Task: estimate the r2SCAN result for Ti₂Mo₂C₃N (R3̄m, rhombohedral) (same cell size and shape as Ti₂Cr₂C₃N).
Answer: theoretical Eg 0.0 eV

Q: What does r2SCAN give for TiWGe (P4/nmm, tetragonal)?
A: The theoretical Eg is 0.0 eV.

Task: estimate the HSEsol result for NaZnAsO4 (I-4).
Answer: theoretical Eg 4.9 eV

Task: estimate the optB88-vdW result for La₂CoN₃ (Immm, orthorhombic).
Answer: magnetization M 0.3 μB/atom

Q: What does r2SCAN give for SrNbNO2 (P4mm)?
A: The B0 is 94 GPa.

Q: What does TM give for Hf₂Zr₃N₄ (P3̄m1, trigonal) (remark: doubtful)?
A: The density of states N(E) averaged over approximately EF ± 0.2 eV is 0.439 states/eV per atom.

Q: What does SOGGA11 give for CCl3F3Ge (C2/m) (remark: doubtful)?
A: The hole eff. mass (directional harmonic avg.) is 4.593 m_0.

Q: What does HSE06 give for SrCaOsH₆ (F4̄3m, cubic) (remark: doubtful)?
A: The hole eff. mass (directional harmonic avg.) is 6.575 m_0.

Q: What does LDA give for UReB4 (Cmmm) (remark: doubtful: the average over energy may be far from the value at the Fermi level itself, and can even change the other way)?
A: The density of states N(E) averaged over approximately EF ± 0.4 eV is 0.721 states/eV per atom.

Q: What does TASK give for CuNCO (Cm, monoclinic) (remark: doubtful)?
A: The hole eff. mass (directional harmonic avg.) is 3.960 m_0.

Q: What does HSE06+D3 give for FeNb₂S₆ (Cm, monoclinic) (under uniaxial strain of -1.6% in the [010] direction)?
A: The theoretical Eg is 1.8 eV.

Task: estimate the r2SCAN+D3(BJ) result for demicheleite-(Br) (BiSBr).
Answer: hole eff. mass (directional harmonic avg.) 0.931 m_0